DFT (r2SCAN) gives Y3SiSe2 (Immm, no. 71) a mean atomic volume of 24.5 Å^3/atom.

DFT (r2SCAN) gives RhPd3Ge2 (Pmc21, no. 26) a n(Pd 4d) per atom summed over filled states of 9.3, a Pd 4d-band center vs. EF (occupied states) of -3.49 eV, a n(Rh 4d) per atom summed over filled states of 8.4, a Rh 4d-band center vs. EF (occupied states) of -2.31 eV, a n(Ge 4s) per atom summed over filled states of 1.4 and a Ge 4s-band center vs. EF (occupied states) of -9.64 eV.

DFT (r2SCAN) gives ZnAl2Se3S (P1, no. 1) an occupied S 3p band centre relative to the VBM of -2.58 eV.

r²SCAN+rVV10 shifted to the HSE06 gap predicts that C9H10O3 (P21, no. 4) has an E_onset (direct absorption, α = 1/μm) of 4.63 eV, a computed onset energy in excess of the band gap Eg of 0.07 eV, an E_onset (direct absorption, α = 10/μm) of 5.09 eV, a direct absorption coefficient at 589 nm of 0.00 per μm and a η_max of an ideal 0.5 μm thick solar cell (direct transitions only) of 0.0 %.